Computed values

RPBE//r²SCAN+rVV10 predicts that the ligand transfer F* + CH3OH → OCH3* + HF, which hands OCH3 to a top Li atom (originally bonded to 5 F) on LiF(100) surface (1.18 nm² cell) (remark: not checked against measurements) has an adsorption energy before reaction (negative if bound) of -0.02 eV, a reaction energy (from the separated reactants to the separated products) of 1.27 eV, a reaction energy (from the separated reactants to the adsorbed products, before desorption) of 1.13 eV and a desorption energy of the gaseous product of 0.14 eV. HSE06-D3(BJ)//r²SCAN+rVV10 gives the ligand transfer F* + In(CH3)3 → CH3* + InF(CH3)2, which hands CH3 to a top Zr atom (originally bonded to 6 F) on β-ZrF4 (100) surface (1.54 nm² cell) (remark: not checked against measurements) an adsorption energy before reaction (negative if bound) of -1.09 eV, a reaction energy (from the separated reactants to the separated products) of 1.05 eV, a reaction energy (from the separated reactants to the adsorbed products, before desorption) of -0.79 eV and a desorption energy of the gaseous product of 1.84 eV. RPBE//r²SCAN+rVV10 predicts that the reaction O-SiH2I* + H2O2 → O-SiHI(OH)* + H2O (oxidant's insertion; following O-H* + SiH2I2 → O-SiH2I* + HI; the grafted Si is bonded to one O of the surface) on OH-terminated α-cristobalite SiO2(101) with 4.9 OH nm⁻² as single silanols (1.63 nm² cell) (remark: not checked against measurements) has an adsorption energy before reaction (negative if bound) of -0.19 eV. HSE06-D3(BJ)//r²SCAN+rVV10 gives the reaction B-N-H* + AlMe3 → B-N-AlMe2* + CH4 (next cycle's ligand exchange; following N-H* + BCl3 → N-BCl2* + HCl and then N-BCl2* + NH3 → N-BCl(NH2)* + HCl and then N-BCl(NH2)* + NH3 → N-B(NH2)2* + HCl; the grafted B is bonded to one NH of the surface) on β-Si3N4(0001) surface with 6.0 NH2/nm² and 6.0 NH/nm² (1.50 nm² cell) (remark: not checked against measurements) an adsorption energy before reaction (negative if bound) of -1.47 eV, a reaction energy (from the separated reactants to the separated products) of -1.94 eV, a reaction energy (from the separated reactants to the separated products, at the best site found) of -2.06 eV, a reaction energy (from the separated reactants to the adsorbed products, before desorption) of -2.05 eV and a desorption energy of the gaseous product of 0.11 eV.